* unmodified nickel (111), ordered monolayer of the thiol C6HF5S (R-SH → RS* + ½ H2, R = pentafluorophenyl), 2.75 molecules/nm², 1 per cell: rev-vdW-DF2 (remark: this kind of calculation missed its lab check; such tilts were far too large; a lower structure may have been missed) tilt angle of the tails relative to the surface normal 42 deg
* bare Pt(111), ordered monolayer of the amine C10H6F17N (R-NH2 → RNH2*, R = 1H,1H,2H,2H-perfluorodecyl), 2.5 molecules per nm², 1 per cell: rev-vdW-DF2 (remark: this kind of calculation missed its lab check; such tilts were far too large) tilt angle of the tails relative to the surface normal 55 deg
* unmodified aluminum (111), ordered monolayer of the phosphonic acid C12H27O3P (R-PO(OH)2 → RPO3H* + ½ H2, R = dodecyl), 4.84 molecules/nm², 1 per cell: rev-vdW-DF2 (remark: this kind of calculation missed its lab check; such tilts were far too large) tilt angle of the tails relative to the surface normal 36 deg
* unmodified silver (111), ordered monolayer of the sulfonic acid C10H5F17O3S (R-SO3H → RSO3* + ½ H2, R = 1H,1H,2H,2H-perfluorodecyl), 3.47 molecules/nm², 1 per cell: rev-vdW-DF2 (remark: this kind of calculation missed its lab check; such tilts were far too large) tilt angle of the tails relative to the surface normal 35 deg
* hydroxylated α-Al2O3(1-102) with 4.1 terminal and 4.1 bridging OH per nm², ordered monolayer of the aminosilane C8H21NSi (O-H* + R-SiMe2(NMe2) → O-SiMe2R* + HNMe2, R = butyl), 2.05 molecules/nm², 1 per cell: rev-vdW-DF2 (remark: this kind of calculation missed its lab check; such tilts were far too large) tilt angle of the tails relative to the surface normal 70 deg
* unmodified tantalum (110), ordered monolayer of the amine C18H39N (R-NH2 → RNH2*, R = octadecyl), 4.35 molecules/nm², 1 per cell: rev-vdW-DF2 (remark: this kind of calculation missed its lab check; such tilts were far too large) tilt angle of the tails relative to the surface normal 36 deg
* bare rutile SnO2(110), ordered monolayer of the carboxylic acid C8H8O2 (R-COOH → RCOO* + H*, R = benzyl, H* on a surface anion), 2.33 molecules/nm², 1 per cell: rev-vdW-DF2 (remark: this kind of calculation missed its lab check; sensitive to the slab's thickness; such tilts were far too large) tilt angle of the tails relative to the surface normal 77 deg